NaZrPO₅ (space group No. 15), under biaxial strain of +1.2% in the (001) plane; r²SCAN; d_max from P to its first coordination shell 1.544 angstrom; strain along the (001) plane normal -0.868 %